Simulation summary

compound; space group; system; functional; remark; highest phonon wavenumber at q = 0 (without LO–TO splitting) [cm^-1]
tetragonal NiCuN; P4/nmm, #129; at 12 gigapascals; HISS; "doubtful: it relaxed to a cell whose proportions differ from the given one's by over 8%; without LO-TO splitting"; 598